Simulation summary

(10-14)-oriented MnCl2 surface, reaction Mn* + Cl* + CH3OH(g) → Mn(OCH3)* + HCl(g) at a top Mn atom (originally bonded to 5 Cl), 1.58 nm² cell by RPBE//r²SCAN+rVV10 (remark: not checked against measurements) => reaction energy for uptake of the ligand 0.61 eV
fivefold site of GaF3(01-12), reaction GaBr* + F* + SiBr4(g) → GaBr2* + SiFBr3(g) at a top Ga atom (originally bonded to 5 F), 2.01 nm² cell by HSE06-D3(BJ)//r²SCAN+rVV10 (remark: not checked against measurements; a state may be metastable) => reaction energy for uptake of the ligand -0.29 eV
β-PbF2 (111) surface, reaction Pb(OCH3)* + F* + Si(CH3)3(OCH3)(g) → Pb(OCH3)2* + SiF(CH3)3(g) at a top Pb atom (originally bonded to 7 F), 1.35 nm² cell by rev-vdW-DF2//r²SCAN+rVV10 (remark: not checked against measurements; may include a rearrangement of the surface) => reaction energy for uptake of the ligand 0.10 eV
fluorinated monoclinic ZrO2(-111), with 18.0 F per nm², reaction Zr(NMe2)2* + F* + HNMe2(g) → Zr(NMe2)3* + HF(g) at a top Zr atom (originally bonded to 6 F; already out on the surface, 6.4 Å from its lattice site), in a rebuilt form of the surface, 1.33 nm² cell by r²SCAN+rVV10 (remark: not checked against measurements; includes a rearrangement of the surface; the last uptake includes an O atom's return to its site; the surface has many rebuilt forms, and lower ones may exist; the surface is metastable, as it has a lower form) => reaction energy for uptake of the ligand 1.53 eV
bare β-Ga2O3(010), reaction Ga(acnac)* + Hacnac(g) → Ga(acnac)2* + H* (on O) (acnac = 4-iminopent-2-en-2-olate) at a top Ga atom (originally bonded to 3 O), 1.37 nm² cell by RPBE//r²SCAN+rVV10 (remark: not checked against measurements; the surface is metastable, as it has a lower form) => reaction energy for uptake of the ligand -0.78 eV
YF3(010) with a single YF3 unit added, reaction Y* + F* + Al(CH3)3(g) → Y(CH3)* + AlF(CH3)2(g) at the added Y atom (originally bonded to 6 F), 1.66 nm² cell by r²SCAN+rVV10 (remark: not checked against measurements) => reaction energy for uptake of the ligand 0.63 eV
amorphous HfOF2, reaction Hf(C2H5)* + F* + Zn(C2H5)2(g) → Hf(C2H5)2* + ZnF(C2H5)(g) at a top Hf atom (originally bonded to 6 F), 1.39 nm² cell by rev-vdW-DF2//r²SCAN+rVV10 (remark: not checked against measurements; a state may be metastable; one site of one small amorphous model) => reaction energy for uptake of the ligand 1.04 eV
fluorinated rutile SnO2(110) (9.3 F/nm²), reaction Sn* + F* + Htfac(g) → Sn(tfac)* + HF(g) (tfac = trifluoroacetylacetonate) at a top Sn atom (originally bonded to 5 O and 1 F), 1.29 nm² cell by r²SCAN+rVV10 (remark: not checked against measurements; sensitive to the slab's thickness) => reaction energy for uptake of the ligand 0.19 eV